## monoclinic HfO₂ (P2₁/c, No. 14), Ir interstitial defect (Irᵢ), charge 0, spin 1/2, about C1 symmetry, nucleus: O with 4 Hf at 2.06 to 2.38 Å, 2.54 Å from the atom with the most spin
r2SCAN on HSE06 geometries results
remark: this charge is never the stable one; in a test radical the isotropic part was over 25% off the all-electron value
isotropic ¹⁷O hyperfine coupling a: -8.53 MHz
axial ¹⁷O hyperfine coupling b (A∥ = a + 2b): -2.33 MHz